Calculated properties

ωB97M-V/SMD//B3LYP-D4 run on H₃PO₄-aided water attack on the Si–H bond of Si(OSiH₃)(SiH₃)₂–H in aqueous solution, modelling the native oxide of silicon, microsolvated by 3 extra waters, 1 mol/L etchant, associative route (remark: this method missed its lab check) finished: ΔE_elec of the reactant complex vs. separated reactants = -35.5 kJ/mol, electronic energy ΔE of the first TS (formation of the silicon-oxygen bond) with the isolated reactants as zero = 28.6 kJ/mol, electronic energy ΔE of the first intermediate (an adduct) with the separated reactants as zero = 19.4 kJ/mol, Eel(TS2, 2 H transfers) − Eel(separated reactants) = 36.8 kJ/mol, electronic energy of the second reaction intermediate (adduct) measured from the reactants at infinite separation = 36.4 kJ/mol, electronic energy of the third transition state relative to the separated reactants (Si-H breaks and 2 H transfers) = 52.0 kJ/mol